| Formula | System | Functional | Remark | Result |
|---|---|---|---|---|
| bare ruthenium(0001) | reaction HfCl4 → HfCl3* + Cl* at a full inhibitor layer of 2,2,6,6-tetramethyl-3,5-heptanedione (enol) (bound by Hthd → C11H19O2* + ½ H2; 1.9 per nm²), less one molecule per cell,, supercell area 1.57 nm², p_gas = 10 Pa | transition-state theory on r2SCAN+rVV10 | not checked against measurements; with estimated vibrations | activation energy of the reaction from the adsorbed state, from the local Arrhenius slope at 250 °C 0.25 eV; log10 of the attempt frequency for reaction from the adsorbed state in s⁻¹ at 250 °C 13.1; base-10 logarithm of the unimolecular rate constant from the adsorbed state in s⁻¹ at 250 °C 10.7; log10 of the reverse rate constant in s⁻¹ at 250 °C 11.8; log10 of the forward rate per site in s⁻¹ at 250 °C, ignoring the reverse reaction 4.1 |
| amorphous Al₂O₃ with 7.2×10¹⁴ OH/cm² | reaction Mo(cht)(CO)3 → Mo(cht)(CO)2* + CO (Mo(cht)(CO)3 = tricarbonyl(cycloheptatriene)molybdenum) at a full inhibitor layer of (dimethylamino)trimethylsilane (bound by SiMe3(NMe2) + H* → SiC3H9* + C2H7N; 2.7 per nm²), less one molecule per cell,, supercell area 1.11 nm², p_gas = 10 Pa | transition-state theory on r2SCAN+rVV10 | not checked against measurements; an unconfirmed saddle; one patch of a glass that a learned potential made; the slab has a lower form; with estimated vibrations | activation energy of the reaction from the adsorbed state, from the local Arrhenius slope at 250 °C 1.63 eV; log10 of the attempt frequency for reaction from the adsorbed state in s⁻¹ at 250 °C 13.1; base-10 logarithm of the unimolecular rate constant from the adsorbed state in s⁻¹ at 250 °C -2.6; log10 of the reverse rate constant in s⁻¹ at 250 °C 4.0; decadic logarithm of the reaction probability per incident molecule at 250 °C -13.1 |
| clean (100) surface of TiN | reaction Ru(tmm)(CO)3 → Ru(tmm)(CO)2* + CO* (Ru(tmm)(CO)3 = tricarbonyl(trimethylenemethane)ruthenium) at a full inhibitor layer of ethanol (bound by EtOH → C2H5O* + ½ H2; 6.7 per nm²), less one molecule per cell,, supercell area 1.78 nm², p_gas = 10 Pa | transition-state theory on optB88-vdW//r2SCAN+rVV10 | not checked against measurements; with estimated vibrations | activation energy of the reaction from the adsorbed state, from the local Arrhenius slope at 250 °C 1.72 eV; base-10 logarithm of the unimolecular rate constant from the adsorbed state in s⁻¹ at 250 °C -5.3; log10 of the reverse rate constant in s⁻¹ at 250 °C 9.4; log10 of the forward rate per site in s⁻¹ at 250 °C, ignoring the reverse reaction -12.5 |
| β-Si₃N₄(0001) with 6.0 OH/nm² and 6.0 NH/nm² | reaction O-H* + MoO2(acac)2 → O-MoO2(acac)* + Hacac (MoO2(acac)2 = bis(acetylacetonato)dioxomolybdenum), supercell area 1.50 nm², p_gas = 10 Pa | transition-state theory on ωB97M-V//r2SCAN+rVV10 | r2SCAN+rVV10 missed its lab check on sticking probabilities; the slab has a lower form | activation energy of the reaction from the adsorbed state, from the local Arrhenius slope at 250 °C 0.63 eV; base-10 logarithm of the unimolecular rate constant from the adsorbed state in s⁻¹ at 250 °C 6.4; log10 of the reverse rate constant in s⁻¹ at 250 °C 8.8; decadic logarithm of the reaction probability per incident molecule at 250 °C -0.8 |